Formula	Case	Method	Remark	E(TS) − E(adsorbed state) [eV]	Energy of the transition state relative to the isolated reactants [eV]	Reverse reaction barrier with the products still adsorbed [eV]	Effective barrier including desorption, defined as the largest rise from any state to a later state [eV]
hydroxylated α-cristobalite SiO2(101) with 4.9 single silanols per nm²	etch step (*O)3SiF + HF(g) + H2O(g) → (*O)2SiF2 + *OH + H2O(g) (HF breaking the Si-O back bond, with H2O as the proton's relay; biaxially strained by +4%), 1.76 nm^2 surface supercell	ωB97M-V//r2SCAN+rVV10	r2SCAN+rVV10 missed its lab check on barriers	0.99	-0.26	0.68	0.99